Compound & Symmetry & Case & Theory & Remark & Result \\
\hline
amorphous-phase LaAlO3 & - & reaction La-O + NH3 → La-NH2 + H-O of one molecule with one La-O bond, local geometry of one bond selected for a low transition state: length 2.28 Å, La–O–La angles involving it 103° and 114°, 6 O nearest neighbours at the attacked La, 3 La at the leaving O & r2SCAN+rVV10 & a learned potential made the glass; other bonds change too; the attacked bond doesn't fully break & ZPE(TS) − ZPE(free gas) − ZPE(empty glass) 0.02 eV; ΔE_ZPE for the reaction (starting from the free gas and the empty glass) 0.10 eV \\
polar orthorhombic (Pca21) HfO2 & - & clamped to the polar phase's (101) plane at -3% biaxial strain, in its own lowest orientation & DFT (LDA) & not checked against measurements & energy difference from the polar Pca2_1 film, E − E_film(Pca2_1) 0.0 meV per formula unit \\
the gas-phase reaction BBr2 → BBr + Br & - & - & a collision-limit estimate on CCSD(T)//PBE0-D3(BJ) & not checked against measurements & upper bound on log10(k∞/s⁻¹) at 200 °C -13.1; upper bound on log10(k∞/s⁻¹) at 300 °C -8.1; upper bound on log10(k∞/s⁻¹) at 400 °C -4.7 \\
β-silicon nitride & - & iridium interstitial defect, spin state with total moment 0 μB for defect charge +3 and 1 μB for defect charge +2 & hybrid DFT (HSE06) & - & mass-weighted atomic displacement between the relaxed +3 and +2 charge states 1.86 amu^½ Å; largest shift in atomic position between the relaxed +3 and +2 charge states 0.29 Å \\
cubic diamond (carbon) & - & nitrogen on a lattice site neighboring boron on a lattice site, lowest-energy structure taken separately for each charge & DFT (r2SCAN) & - & V_rel (q = -1, EF = VBM) 3.1 Å3; relaxation volume in charge state -1 with the Fermi level at the conduction band minimum 2.3 Å3; lowest (most negative or least positive) strain derivative of the formation energy among defect orientations, (001) biaxial tension, charge state -1, Fermi level at the valence band maximum -171 meV/%; biaxial strain coefficient of the defect formation energy ((001) plane, tensile positive), highest value over all orientations, charge state -1, Fermi energy at the valence-band edge -132 meV/%; dE_f/dε for uniaxial stress ∥ [110] (ε > 0 in tension, q = -1, EF = E_VBM, min. over orientations) -164 meV/%; strain coefficient of the formation energy (tension positive) for uniaxial loading along [110] with free lateral relaxation, most positive over orientations, charge -1, Fermi level at EV 1 meV/% \\
quartz (silica) & P3221 & silicon vacancy neighboring the oxygen vacancy, spin magnetic moments of 0 and 1 μB in charge states 0 and -1, respectively, metastable in charge state -1 & HISS & - & mass-weighted atomic displacement between the relaxed 0 and -1 charge states 9.03 amu^½ Å; largest shift in atomic position between the relaxed 0 and -1 charge states 1.12 Å \\
PH3 adsorbed on the clean Co(0001) surface & - & coverage 1.19 per nm², reacted: split into PH2 (on Co) and H (on Co), 1 P-H bond opened & vdW-DF2 & the same calculation in r2SCAN+rVV10 missed its lab check; other products may be lower & reactive adsorption energy from the gas (negative if exothermic) -0.91 eV \\
dissociation of Mo(CO)4(N2)⁺ into Mo(CO)4 and N2⁺ in the gas phase & - & - & ωB97M-V//ωB97X-D3(BJ) & not checked against measurements; far from the other functionals & ΔE_diss(0 K) 9.05 eV \\
thermal ALD of TiSi2 on Si-terminated C49-TiSi2(021) (axes a < c < b) from TiCl4, then SiCl4, then H2 & - & doses: 10 Pa for 2 s then 100 Pa for 10 s then 100 Pa for 10 s, with 5 s purges & a mean-field microkinetic model on optB88-vdW//rev-vdW-DF2 (worse than guessing on published processes) & this model missed its lab check; etching; that may be false, as this functional puts deposition too far uphill & net growth per cycle (GPC) of Si at 400 °C -0.66 atoms/nm²; net growth per cycle (GPC) of Ti at 400 °C -0.33 atoms/nm² \\
tungsten carbide & P-6m2 & free-standing wire, 0.61 nm across and running along [0001],, wire stoichiometry W4C4, 8 atoms in the 1D unit cell & RPBE on rescaled r2SCAN geometries & partly reconstructed from the ideal cut; functionals differ widely on its moments & max. site magnetic moment 0.40 μ_B; min. on-site moment μ_min (negative if antiparallel to μ_max) -0.12 μ_B; summed site magnetic moments Σm_i per 8-atom cell 0.73 μ_B \\
W(CO)6 on mono-H-terminated Si(100)-(2×1), both dimer atoms carrying one H each & - & not dissociated, surface concentration 0.85E14 cm-2 & HSE06-D3//r2SCAN+rVV10 & not checked against measurements & Ead (negative values indicate attraction to the surface) -0.57 eV \\
V_O defect in the interface region of a-HfO2 on a-SiO2 & - & 5.4 Å into the amorphous SiO2 from interface 1, total charge 0, reaction: Si-Si + H2 → Si-H + H-Si & hybrid DFT (HSE06) & one path at one site in one model; not checked against measurements & forward barrier height 3.38 eV \\